{"compound": "Ta5VS4", "space_group": "Aem2", "method": "r2SCAN meta-GGA", "net moment [μB per atom]": 0.00}
{"compound": "Ag8Al", "space_group": "I4/mmm", "method": "r2SCAN meta-GGA", "density [g/cm³]": 9.65, "energy above competing phases [meV/atom]": 24, "cohesive energy [eV/atom]": 2.96, "states at Fermi level [per eV per atom]": 0.27}